Simulation summary

Within r2SCAN, an O atom (bonded to 1 In and 3 Zn; 3.61 Å from the defect) at an O vacancy (charge +2; the missing O was bonded to 1 In and 2 Zn; nearest metals Zn at 1.9 Å, Zn at 2.3 Å, In at 2.4 Å, Zn at 3.3 Å and In at 3.3 Å) in amorphous phase of InGaZnO₄ (270 K/ps quench) (remark: such values missed their lab check; a learned potential made the glass) is found to have a nuclear quadrupole coupling constant C_Q of ¹⁷O of 2.01 MHz and a ηQ of 0.76.